Computed values

According to HSE06, a defect pair of Mn at the Ga position and B at the Ga position in wurtzite gallium nitride (charge +2, spin 1, about Cs symmetry, nucleus: Ga with 4 N at 1.92 to 2.00 Å, 3.16 Å from the atom with the most spin, mean of 2 alike) has an e²qQ/h for ⁶⁹Ga of 27.9 MHz, an EFG asymmetry (Vxx − Vyy)/Vzz of 0.31, a Voronoi spin population of the atom of 0.009 electrons, a local s-channel spin population (PAW-sphere projection) of 0.004 electrons and a p contribution to the site's PAW-sphere spin magnetisation of 0.007 electrons.